Calculated properties

B2GP-PLYP-D3(BJ)//ωB97X-D3(BJ) run on gas-phase dissociation ZnCp → Zn + Cp (remark: not checked against measurements) finished: bond dissociation energy D_0 = 0.73 eV
rev-vdW-DF2 run on MoOBr4_ads on molybdenum (110) (remark: this method missed its lab check on binding energies; some starts fell apart, so it may be short-lived) finished: harmonic-oscillator adsorption free energy at 10 Pa, 200 °C = -5.13 eV, harmonic-oscillator adsorption free energy at 10 Pa, 300 °C = -4.85 eV, harmonic-oscillator adsorption free energy at 10 Pa, 400 °C = -4.57 eV
PBE0-D3(BJ)//ωB97X-D3(BJ) run on gas-phase dissociative ionization e⁻ + SiMe2(CF3) → SiMe2⁺ + CF3 + 2 e⁻ (remark: not checked against measurements) finished: thermochemical onset at 0 K = 10.31 eV
optB88-vdW//rev-vdW-DF2 run on reaction AlH3(N(CH3)3)* → AlH2(N(CH3)3)* + H* on Al-terminated γ-TiAl(110) (remark: the same calculation in rev-vdW-DF2 missed its lab check) finished: transition-state energy relative to the adsorbed reactant = 0.28 eV, E_TS − E(gas-phase reactant) = -1.55 eV
ωB97M-V//ωB97X-D3(BJ) run on the gas-phase dissociation RuMeCl2⁺ → RuCl2 + CH3⁺ (remark: not checked against measurements; a ground state's spin is unsure) finished: dissociation energy at 0 K = 2.36 eV
RPBE//r2SCAN+rVV10 run on otherwise clean Si(001)-2×1, strained by +3.0% in its plane, reaction SiH2Cl* → SiHCl* + H* (decomposition of an adsorbed fragment; the group's H moves to a surface Si atom that is three or more bonds from its site, and its Si atom bonds to a surface Si atom that is two bonds from its site) at the two atoms of one dimer (Si-SiH2Cl and Si-Cl), 2.51 nm² cell (remark: r2SCAN+rVV10 missed its lab check on barriers; a bare dimer is flat rather than buckled in some state; a lower path may exist; on this stretched face a flat dimer may be lower) finished: ΔE‡ = 1.38 eV, reverse reaction barrier = 2.14 eV
DFT (PBEsol) run on yttrium-doped wurtzite AlN (33.3% of cation sites), (0001) film, biaxial strain ε = 0%, one quasi-random cation arrangement in an Al32Y16N48 cell (remark: the same calculation in HSE06 missed its lab check) finished: calculated band gap E_g (counting any defect levels) = 2.68 eV
HSE06 ΔSCF on r2SCAN+rVV10 geometries run on clean GaN(10-10), In atom (in CH3In; bonded to C, and to N and Ga of the surface) of reacted InMe3 (split into CH3In (on Ga and N), CH3 (on N) and CH3 (on Ga)), coverage = 1.01/nm2 (remark: its lab check passed, but had no case like this; its calibration, in a metal, may not carry over; other products may be lower) finished: In 3d5/2 BE (vs. E_vac of the adsorbate-free surface, one-point calibration to experiment) = 449.87 eV